First-principles data

[DFT-PBE] Ba3TaRu2O9 (P4/mmm) (remark: not the ground state; doubtful): electronic DOS in a window of about ±0.4 eV centered on the Fermi energy = 0.405 states/eV per atom, maximum site-projected spin moment = 0.929 μ_B
[PBE+D3(BJ)] monoclinic IrCuAs₂I₂ (P2₁/c), under an applied pressure of 2 GPa: electronic DOS in a window of about ±0.4 eV centered on the Fermi energy = 0.471 states/eV per atom
[DFT-PBE] trigonal Ta₂Nb₅VN₈ (P3m1), under an applied pressure of 12 GPa: electronic DOS in a window of about ±0.4 eV centered on the Fermi energy = 0.372 states/eV per atom
[TPSS] hexagonal MoW₂N₃ (P6̄2c), +2% isotropic strain within the (112̄0) plane: electronic DOS in a window of about ±0.4 eV centered on the Fermi energy = 0.480 states/eV per atom, mean in-plane stress (negative in compression) = 11.34 GPa